| compound | symmetry | system | functional | volume per atom [Å3/atom] |
|---|---|---|---|---|
| CdZn2S3 (cadmium zinc sulfide) | No. 119 | biaxially strained by +1.5% in the (001) plane | PBEsol | 21.1 |
| SrRh2Zn intermetallic | No. 166 | - | r²SCAN | 22.2 |
| K2Mg2AsP | No. 99 | (1,1) superlattice | r²SCAN | 25.8 |
| CsNaLi2Te2 (cesium sodium lithium telluride) | No. 99 | - | HSE06 | 32.7 |
| SrPtCuZn intermetallic | No. 160 | - | PBEsol | 20.9 |
| TiZrW2N4 | Amm2 | - | PBEsol | 10.3 |
| ScAl2CNO | No. 166 | uniaxial strain ε = +3% along [11-20] | HSE06 | 11.2 |
| Be2Sn2P3Sb | No. 5 | - | HISS+SOC | 21.3 |